Computed values

1. beta-Ga2O3 [C2/m], C on O's site next to Fe on Ga's site: DFT (r2SCAN) metastable charge-state transition level (4+/3+) referenced to the VBM 0.41 eV, metastable charge-state transition level (3+/2+) referenced to the VBM 1.29 eV, metastable charge-state transition level (2+/+) referenced to the VBM 1.13 eV
2. LiNbCl6 [R-3], Dy on Li's site: r2SCAN+rVV10 with HSE06 band edges (remark: further charges may be stable; The perfect crystal gains by a distortion that a defect or a carrier set off in another calculation, so it is probably unstable at 0 K, and these numbers are for the undistorted form; 4f levels left out) charge-state transition level (2+/+) referenced to the VBM 2.46 eV, charge-state transition level (2+/+) under the CBM 0.67 eV
3. BiAlO3 [R-3, no. 148]: r2SCAN+rVV10 energy cost of exfoliation per unit area (ΔE_exf) 17.7 meV/Å^2, E_exf per atom 38 meV/atom, monolayer ionization potential 4.83 eV
4. BaZnPF [P4/nmm, no. 129], V_Ba, optimal growth conditions for forming the defect: r2SCAN with HSE06 band edges defect formation energy at mid-gap 2.31 eV
5. strontium magnesium molybdenum oxide [I4/m, no. 87], H_i: r2SCAN with HSE06 band edges (remark: further charges may be stable) emission FWHM at 300 K for hole capture in charge state 0 0.64 eV
6. Mg2CdTe3 [Cc], (010) surface, ending in MgCdTe2 over Mg2Te2, from the bulk band edges: r2SCAN+rVV10 E_vac − E_VBM 6.0 eV
7. Ho2Pd2In [P4/mbm], (100) surface, ending in In over Pd: DFT (r2SCAN) E_vac − EF 4.2 eV
8. Ag4Bi2O5 [Pnna], (001) surface, ending in Bi2O2 over Ag (out of AgO), O (out of AgO) and 2 O, from the bulk band edges: hybrid DFT (HSE06) E_vac − E_CBM 2.2 eV